{"formula": "ZrSn₂O₆", "sg": "Pnnm, No. 58", "case": "temperature: 300", "xc": "r²SCAN", "LTC in the direction of easiest heat flow at 300 K from the phonon Boltzmann equation at the r2SCAN level [W/(m·K)]": 37.63, "directionally averaged lattice thermal conductivity κ_l at 300 K for a monoisotopic composition (Peierls–Boltzmann equation, r2SCAN) [W/(m·K)]": 27.72, "4ph scattering rate Γ_4ph normalised by the total rate for heat-carrying modes at 300 K (BTE with r2SCAN force constants) [%]": 3.6, "r2SCAN BTE mean free path Λ_50 at 50% thermal conductivity accumulation at 300 K [nm]": 69.8, "BTE-calculated LTC along the a axis at 300 K using r2SCAN [W/(m·K)]": 19.54, "κ_L along b at 300 K (r2SCAN, phonon BTE) [W/(m·K)]": 23.49}
{"formula": "Mg₁₄GeO₁₃", "sg": "R-3m, No. 166", "xc": "r²SCAN", "formation enthalpy [eV atom⁻¹]": -2.7}
{"formula": "ScHf₂TaO₈", "sg": "Immm, No. 71", "xc": "PBE0", "remark": "without LO-TO splitting", "highest phonon wavenumber at q = 0 (without LO–TO splitting) [cm⁻¹]": 836}
{"formula": "Zn₃HfTi₂N₆(01-12) surface", "sg": "P3m1, No. 156", "xc": "GGA-PBEsol", "surface energy σ [J/m²]": 1.5}
{"formula": "Mo₄O₇F", "sg": "P1, No. 1", "xc": "r²SCAN", "ρ [g/cm³]": 6.34, "ΔE vs. competing phases [meV per atom]": 19, "crystal binding energy relative to isolated atoms [eV atom⁻¹]": 5.72, "total density of states (TDOS) at E_F [per eV per atom]": 0.20}
{"formula": "TiNiZn₂(110) surface", "sg": "F-43m, No. 216", "case": "no spin", "xc": "r²SCAN", "WF [eV]": 4.4}
{"formula": "AgPdAuO₄", "sg": "Pmc2₁, No. 26", "xc": "r²SCAN", "formation enthalpy [eV atom⁻¹]": -0.3}
{"formula": "ZnCo₂S₃", "sg": "I-4m2, No. 119", "xc": "r2SCAN+rVV10", "total magnetic moment per atom [μB per atom]": 0.0}
{"formula": "InGa₂Se₄", "sg": "Cc, No. 9", "xc": "TASK", "calculated bandgap energy [eV]": 2.7}
{"formula": "YAgSnTe₃", "sg": "Imm2, No. 44", "xc": "HSEsol", "formation enthalpy [eV atom⁻¹]": -0.8}
{"formula": "AgMg2AlS4", "sg": "Pmn21", "xc": "r²SCAN", "G-modulus [GPa]": 21, "Young modulus [GPa]": 56}
{"formula": "Y3Al5Si", "sg": "P-62m", "case": "(30-32) surface", "xc": "GGA-PBEsol", "surface energy σ [J/m²]": 1.3}
{"formula": "La₃YSb₄Te₄", "sg": "P4mm, No. 99", "xc": "r2SCAN+rVV10", "ρ [g/cm³]": 6.85, "ΔE vs. competing phases [meV per atom]": 11, "crystal binding energy relative to isolated atoms [eV atom⁻¹]": 4.63, "total density of states (TDOS) at E_F [per eV per atom]": 0.21}
{"formula": "Na₄AgAu", "sg": "P4/mcc, No. 124", "xc": "r2SCAN+rVV10", "total magnetic moment per atom [μB per atom]": 0.0}
{"formula": "CaYTe₂", "sg": "P4/nmm, No. 129", "xc": "r²SCAN", "Allen-Dynes logarithmic average frequency ω_ln calculated with the r2SCAN functional [meV]": 7.8, "intrinsic London penetration depth calculated with r²SCAN [nm]": 75, "coherence length ξ of the defect-free superconductor calculated with the r2SCAN functional [nm]": 268, "superconducting gap variation over the Fermi surface (r2SCAN) [%]": 191, "λ⟨ω²⟩ (r2SCAN) [meV²]": 62}
{"formula": "NaHoF₄", "sg": "I4₁/a, No. 88", "xc": "r2SCAN0", "remark": "4f levels left out", "calculated minimum direct band gap [eV]": 10.52}
{"formula": "Pt₃Pb₂Sb", "sg": "Cmcm, No. 63", "xc": "r2SCAN+rVV10", "mean atomic volume [A^3/atom]": 22}
{"formula": "Lu₅Mo₂O₁₂", "sg": "C2, No. 5", "xc": "r2SCAN+U", "G-modulus [GPa]": 77, "Young modulus [GPa]": 202}
{"formula": "CrSi₂", "sg": "I4/mmm, No. 139", "xc": "HSE06 with spin-orbit coupling", "magnitude of the HSE06 energy of the closest Weyl/Dirac node relative to the Fermi level [eV]": 0.00, "momentum-space separation Δk of the Weyl nodes nearest the Fermi energy from HSE06 [Å⁻¹]": 0.00, "HSE06 minimum energy gap on a sphere centered on the Weyl/Dirac point nearest E_F [eV]": 0.063, "log10 conduction-band electron density (cm⁻³, HSE06, T = 300 K)": 19.0}
{"formula": "orthorhombic ZnGeN2", "sg": "Pna21", "case": "temperature: 300, grain: 2", "xc": "r²SCAN", "c-axis phonon thermal conductivity κ_ph at T = 300 K (Boltzmann transport equation, r²SCAN meta-GGA) [W/(m·K)]": 67.74}
{"formula": "Dy₆UO₁₂", "sg": "P2₁/c, No. 14", "xc": "r²SCAN", "G-modulus [GPa]": 68, "Young modulus [GPa]": 176}
{"formula": "Li₁₀Au₃Zn₄GaAl₂As₁₀", "sg": "C222, No. 21", "xc": "HSE", "formation enthalpy [eV atom⁻¹]": -0.6}
{"formula": "ZnSi₇P₂", "sg": "I-4m2, No. 119", "xc": "HSE06 with spin-orbit coupling where it matters, over all directions", "CBM effective mass [m₀]": 0.33}
{"formula": "NiIrO₄", "sg": "Cmmm, No. 65", "xc": "r2SCAN+DMFT at 600 K", "remark": "with mostly assumed scattering", "κ_el (DMFT, PM phase, T = 600 K) [W/(m·K)]": 6.6}